Simulation summary

r2SCAN on HSE06 geometries predicts that interstitial H in α-Al2O3 in R-3c (charge 0, spin 1/2, about S6 symmetry, nucleus: O with 4 Al at 1.85 to 1.97 Å, 4.23 Å from the atom with the most spin, mean of 6 alike) (remark: this charge is never the stable one; in a test radical the isotropic part was over 25% off the all-electron value) has an isotropic ¹⁷O hyperfine constant A_iso of -1.67 MHz and an anisotropic ¹⁷O hyperfine coupling constant b (A∥ = a + 2b) of -0.34 MHz.
r2SCAN+rVV10 gives the reaction Cl* + H* → HCl(g) (recombinative desorption) at the two atoms of one dimer (Si-Cl and Ge-H) on otherwise bare Si(001)-(2×1) (2.36 nm² cell) (remark: not checked against measurements) a net reaction energy to the desorbed, separated products of 2.49 eV.
LAK ΔSCF on r2SCAN geometries predicts that a Ga atom (with a share of the trapped electrons; neighbours O at 1.85, 1.87 and 1.93 Å; nearest metal In at 2.70 Å; 1.64 Å from the defect) at an O vacancy (charge 0; the missing O was bonded to 2 In, 1 Ga and 1 Zn; nearest metals Ga at 1.6 Å, In at 1.8 Å, Zn at 2.3 Å, In at 2.7 Å and In at 3.5 Å) in amorphous In-Ga-Zn oxide (In:Ga:Zn = 5:1:6) (remark: not checked against measurements; a learned potential made the glass) has a Ga 2p chemical shift in binding energy, referenced to the average of all Ga sites in the defect-free film of -0.55 eV.
ωB97M-V//ωB97X-D3(BJ) gives the reactant complex of the gas-phase ligand exchange Ir(MeCp)(chd) + Al(CH3)3 → Ir(CH3)(chd) + Al(MeCp)(CH3)2 (singlet; chd: 1,3-cyclohexadiene) (remark: not checked against measurements) a H(298 K) − ΣH(free reactants, 298 K) of -29.4 kJ mol⁻¹.
RPBE on r2SCAN+rVV10 geometries predicts that one Cu atom on free-standing monolayer 1H-MoS2 with one S vacancy in the upper face, at 4% biaxial tension (remark: the same calculation in r2SCAN+rVV10 missed its lab check) has an E_b at the lowest-energy site, relative to the free atom (positive = bound) of 2.58 eV and an energy relative to an adatom on the pristine sheet at its deepest site of -1.47 eV.
PBEsol + harmonic transition-state theory on rescaled r2SCAN geometries and vibrations predicts that N_i migration in titanium monoaluminide (TiAl) in P4/mmm (in the fastest direction, within the (001) plane, under 1 bar each of NH3 and H2, as if the solution stayed dilute and no compound formed) (remark: not checked against measurements; run without spin, though r2SCAN would give the crystal moments; reaching this path from the most stable site may cost more; beyond the dilute limit, so only a formal value) has a log₁₀ of the permeability Φ (atoms m⁻¹ s⁻¹) at 100 °C of 15.2, a log₁₀ of the permeability Φ (atoms m⁻¹ s⁻¹) at 400 °C of 18.9 and a log₁₀ of the permeability Φ (atoms m⁻¹ s⁻¹) at 800 °C of 20.8.
rev-vdW-DF2 predicts that an ordered monolayer of the silanetriol C11H24O3Si (O-H* + R-Si(OH)3 → O-Si(OH)2R* + H2O, R = undec-10-enyl) on SiO2(0001) (α-quartz, 9.7 geminal SiOH/nm²) (3.25 molecules per nm², 2 per cell) (remark: this kind of calculation missed its lab check; such tilts were far too large; the silanes aren't cross-linked; includes a rearrangement of the surface) has an average tilt of the tails away from the perpendicular to the surface of 54 degrees.
DFT-r2SCAN predicts that an interstitial Mg impurity in hydrogenated silicon nitride dielectric (amorphous SiN:H, [H] = 20 at.%) (charge +2, mean over cells' lowest sites) (remark: this method missed its lab check; the glass is a bond-switching model; the guest binds to a flaw of the glass in some cells) has a d_min(Mg–X), X = any neighbouring atom of 2.06 Å.
DFT-r2SCAN predicts that the Ir2Si-terminated MnP-type IrSi(101) / 4 atomic planes of hcp Ru(0001) / Ir2Si-terminated MnP-type IrSi(101) junction (listed from the bottom up, matched at 3:12:3 surface cells, strained by up to 2.8%, close-packed rows parallel, the two leads aligned) (remark: an idealized interface; a lower structure may exist) has an interlayer spacing (between the lower IrSi and the Ru) of 2.21 Å, a minimum Si-Ru distance between the bottom IrSi layer and the Ru layer of 2.35 Å and a minimum Ir-Ru distance between the bottom IrSi layer and the Ru layer of 2.54 Å.
HSE06 on r2SCAN geometries predicts that an O atom (bonded to 1 In and 2 Ga; 2.83 Å from the defect) at an O vacancy (charge +2; the missing O was bonded to 1 In and 2 Ga; nearest metals Ga at 2.4 Å, In at 2.5 Å, Ga at 2.9 Å, Ga at 2.9 Å and Ga at 3.3 Å) in amorphous In-Ga-Zn oxide (In:Ga:Zn = 1:4:1) (remark: such values missed their lab check; a learned potential made the glass) has a C_Q(¹⁷O) of 4.72 MHz.
DFT-HSE06 gives an interstitial O2 molecule in amorphous In-Ga-Zn oxide (In:Ga:Zn = 2:1:1) (at a site beside a void where it rests at charge 0 as a triplet O2 molecule, with O bonded to no metal, and O bonded to no metal) (remark: a learned potential made the glass; not checked against measurements, and a related check on crystals missed; one site in one model) a (0/−2) CTL below the CBM of -0.05 eV, a (0/−1) CTL below the CBM of 0.18 eV and a (−1/−2) CTL below the CBM of -0.28 eV.
DFT-r2SCAN gives oxygen vacancy in amorphous In–Ga–Zn–O (In:Ga:Zn = 1:3:6) (154-atom sample no. 6) (remark: a learned potential made the glass; not checked against measurements; the RPA puts such levels lower in energy) a depth of the thermodynamic transition level ε(+2/0) below the CBM, using the most stable site for each charge of -0.28 eV.
HSE06 on r2SCAN geometries predicts that an O atom (neighbours Ga at 1.89 Å (which has 4 O), Ga at 2.05 Å (5 O); H at 1.005 Å; 1.01 Å from the defect) at interstitial H (charge 0; as a hydroxyl; nearest metals Ga at 2.1 Å, Ga at 2.4 Å, Ga at 2.6 Å, Ga at 2.9 Å and Ga at 3.4 Å) in glassy Ga2O3 (remark: not checked against measurements; a learned potential made the glass; this form is never the stable one in HSE06) has an isotropic component of the ¹⁷O hyperfine tensor of -100 MHz, a smallest-magnitude ¹⁷O A-tensor principal component of -84.0 MHz, a ¹⁷O hyperfine coupling A_yy (intermediate-magnitude principal value) of -84.0 MHz and a ¹⁷O hyperfine principal value (largest in magnitude) of -131 MHz.
transition-state theory with Eckart tunneling on PBE0-D3(BJ)//ωB97X-D3(BJ) predicts that the gas-phase reaction CH3CH2OH + cyclo[OSiH2OSiH2OSiH2] → CH3CH2OSiH2OSiH2OSiH2OH (second reactant: a molecular model of a siloxane ring of three Si; surface modeled: silica) (remark: not checked against measurements) has a log10 of the high-pressure-limit rate constant (cm³ molecule⁻¹ s⁻¹) at 100 °C of -25.3, a log10 of the high-pressure-limit rate constant (cm³ molecule⁻¹ s⁻¹) at 200 °C of -23.0, a log10 of the high-pressure-limit rate constant (cm³ molecule⁻¹ s⁻¹) at 300 °C of -21.5 and a log10 of the high-pressure-limit rate constant (cm³ molecule⁻¹ s⁻¹) at 400 °C of -20.4.
HSE06+rVV10 on r2SCAN+rVV10 geometries predicts that Mn single atom + V_Te(top) in free-standing 1H-MoTe2 monolayer (where it lands from above, in a periodic sheet of 62 atoms) has a HOMO energy relative to the vacuum level on the atom's side of -5.21 eV and a LUMO energy relative to the vacuum level on the atom's side of -3.84 eV.
PBEsol ΔSCF on r2SCAN+rVV10 geometries predicts that a C atom (in C3H7O; bonded to 3 H and C; C-C 1.54 Å) of reacted iPrOH (split into C3H7O (on Al) and H (on N)) on clean (10-10) surface of AlN (coverage 1.08 per nm²) (remark: its lab check passed, but had no case like this; other products may be lower) has a C 1s BE (vs. E_vac of the adsorbate-free surface, one-point calibration to experiment) of 289.61 eV.
HISS gives a Hg substitutional on Hf (Hg_Hf) in monoclinic hafnium dioxide (net spin 1 μB at charge -3 and 0 μB at charge -4, in a metastable form at charge -4) (remark: one charge is never the lowest (negative U); such values missed their lab check) a vertical optical ionization energy, electron to the conduction band, initial charge state -4 of 2.94 eV.
rev-vdW-DF2 gives solid Si6O7Cl10 (SMILES Cl[Si]1(Cl)O[Si](Cl)(Cl)O[Si]2(Cl)O[Si](Cl)(Cl)O[Si](Cl)(Cl)O[Si](Cl)(O1)O2) (molecular crystal, space group P21/m, 2 formula units per primitive cell) a D_calc of 2.122 g/cc and a unit cell dimension along the unique axis of 20.708 Å.
DFT-HSE06 gives non-defect Ga-O bond near the interface of a-InGa3Zn2O8 covered by a-Al2O3 (0.9 Å into the amorphous InGa3Zn2O8 from interface 2, total charge 0, reaction: Ga-O + H2O → Ga-OH + H-O) (remark: one path at one site in one model; the reactants have a lower arrangement; not checked against measurements) an initial-state energy relative to the isolated neutral site and gas-phase H2O of 0.99 eV.
DFT-r2SCAN predicts that decohesion between adjacent (311) planes in calcium difluoride (CaF2) in Fm-3m (fluorite-type structure, a corrugated cut whose sides interlock by 0.82 Å, with F outermost on both sides) (remark: this cut was chosen for its relaxed work, and a flat one may break fewer bonds) has an unrelaxed separation energy at an opening displacement of 1.05 Å of 1.261 J/m^2, an unrelaxed separation energy at an opening displacement of 1.4 Å of 1.596 J/m^2, an unrelaxed separation energy at an opening displacement of 1.9 Å of 1.883 J/m^2, an unrelaxed separation energy at an opening displacement of 2.6 Å of 2.057 J/m^2, an unrelaxed separation energy at an opening displacement of 3.6 Å of 2.132 J/m^2 and an unrelaxed cleavage energy at full separation of 2.147 J/m^2.
DFT-HSE06 gives an O-vacancy defect near the Al2O3–4H-SiC(0001) interface (3.1 Å into the amorphous Al2O3 from interface 2, the C face, (000-1), of 4H-SiC against Al2O3, at a site bonded to 3 Al) (remark: one site in one model) a net spin moment of the cell at charge +2 of 0.00 μ_B and a minimum Al–Al distance across the vacancy (q = +2) of 3.12 Å.
DD-PBE0 on HSE06 geometries predicts that substitutional Co (Co_Si) in elemental silicon (Si) (charge -1, spin 1, about Cs symmetry, nucleus: Si with 1 Co at 2.33 Å and 3 Si at 2.34 to 2.37 Å, 2.33 Å from the atom with the most spin) has a site spin magnetisation (Voronoi-cell integration) of -0.026 electrons.
PBEsol (partly with r2SCAN force constants) + T-matrix and Boltzmann transport gives interstitial B in C in Fd-3m (charge +1, no free-carrier scattering, 1e20 defects/cm³) (remark: the same calculation in r2SCAN missed its lab check on dopants that give free carriers; from a small supercell, whose images affect the defect strongly) a defect contribution to the mean phonon scattering rate at 4 THz of 5.4 ns⁻¹, a defect contribution to the mean phonon scattering rate at 6 THz of 68 ns⁻¹, a defect contribution to the mean phonon scattering rate at 8 THz of 330 ns⁻¹, a defect contribution to the mean phonon scattering rate at 12 THz of 250 ns⁻¹, a defect contribution to the mean phonon scattering rate at 16 THz of 160 ns⁻¹ and a defect contribution to the mean phonon scattering rate at 24 THz of 98 ns⁻¹.
ωB97M-V/C-PCM//B3LYP-D4 gives the breaking of the Si-O bond in a cluster model of SiO2, Si(OSiH3)2(OH)-OSiH3, on reaction with NH2O⁻ in the aqueous phase (3 further explicit waters, etchant at 1 mol/L, associative path) (remark: this method missed its lab check; the change with temperature is unreliable; B3LYP-D4 and ωB97M-V disagree, so the saddle may be misplaced; a lower path may exist) a log10 k (Eyring, per bond, k in s⁻¹, 80 °C, 1 M etchant) of 2.0.
HSE06 on r2SCAN+rVV10 geometries gives tetragonal ZrO2 (P42/nmc) whose cation sites are 6.25% Y and 3.12% Ti and whose O sites are 1.56% vacant for charge compensation (stress-free, one quasi-random Zr29Y2TiO63 cell) (remark: not checked against measurements) a highest occupied level relative to that of the polar Pca2_1 phase, aligned at the anions of -0.15 eV and a conduction band edge relative to that of the polar Pca21 phase, with levels aligned at the anions of 0.79 eV.
binary-encounter-Bethe (BEB) theory on Hartree-Fock orbitals with an ωB97M-V threshold predicts that gaseous AlMe3(PMe3) (name: trimethyl(trimethylphosphine)aluminium) (remark: not checked against measurements) has an ionization rate constant K_iz for Maxwellian electrons at T_e = 2 eV of 8.3e-16 m³/s, an ionization rate constant K_iz for Maxwellian electrons at T_e = 3 eV of 5.9e-15 m³/s, an ionization rate constant K_iz for Maxwellian electrons at T_e = 5 eV of 3.6e-14 m³/s and an ionization rate constant K_iz for Maxwellian electrons at T_e = 10 eV of 1.8e-13 m³/s.
ωB97M-V/C-PCM//B3LYP-D4 predicts that the aqueous cleavage of the Si-O bond of Si(OCH3)2(CH2OC(O)(CH2CH2CH3))-OCH3 by acid hydrolysis with H3O⁺ (3 further explicit waters, etchant at 1 mol/L, associative path) (remark: this method missed its lab check; probably too high, as the hydronium must stay beside the bond) has a complexation free energy at 25 °C (reactant complex minus separated reactants) of 21.6 kJ mol⁻¹, a free energy of TS1 (Si–O formation with H transfer) relative to the isolated reactants at 25 °C of 59.7 kJ mol⁻¹, a Gibbs energy change from the separated reactants to the first intermediate (adduct) at 25 °C of 57.5 kJ mol⁻¹, a relative free energy at 25 °C of the adduct formed as the second intermediate, with the sum of the isolated reactants set to zero of 56.7 kJ mol⁻¹, a relative Gibbs energy of TS2 (Si-O cleavage and H transfer, 25 °C, separated reactants = 0) of 68.3 kJ mol⁻¹ and a Gibbs energy ΔG of the post-reactive complex relative to the reactants at infinite separation (25 °C) of 36.5 kJ mol⁻¹.
HSE06-D3(BJ) on r2SCAN+rVV10 geometries predicts that a bilayer of GaSe-type Ga2SSe (Se-Ga-Ga-S from the bottom) on H-MoTe2 in AbA AccA stacking (sites lettered from the bottom, anions in capitals, strained to a common lattice) (remark: not checked against measurements) has an electrostatic potential offset between vacuum plateaus (top minus bottom) of -200.7 mV.
DFT-HSE06 gives a P–vacancy defect pair (P_Si–V_C) in 4H-carborundum (4H polytype, charge 0, spin 1/2, on the quasi-cubic site of C and the quasi-cubic site of Si, about Cs symmetry, nucleus: Si with 3 C at 1.89 to 1.98 Å, 3.01 Å from the atom with the most spin, mean of 2 alike) (remark: the isotropic part lacks core polarization) a ²⁹Si a_iso of -44.2 MHz and an axial spin-dipolar term b of the ²⁹Si A-tensor (A∥ = a_iso + 2b) of -7.94 MHz.
ωB97M(2)//PBE0-D3(BJ) predicts that the gas-phase reaction ZrI4 + HF → ZrFI3 + HI (remark: not checked against measurements; the barrier from the reactants' complex may be much higher) has a H_TS − ΣH(separated reactants) at 298 K, one step of 15.0 kJ mol⁻¹.
dielectric-dependent range-separated hybrid r2SCAN gives substrate-free 1L h-BN with one adsorbed Ni atom (remark: such values missed their lab check) a (+1/0) CTL above the VBM of 2.84 eV, a (+1/0) charge transition level relative to the vacuum level of -5.01 eV, a (0/−1) CTL above the VBM of 6.11 eV and a (0/-1) charge transition level relative to the vacuum level of -1.74 eV.
rev-vdW-DF2 predicts that the reaction SiH2OH* → SiH2* + OH* on Si-terminated Mo3Si(110) (remark: not checked against measurements) has a reaction energy relative to isolated adsorbed species, without coadsorbate interactions of 0.14 eV.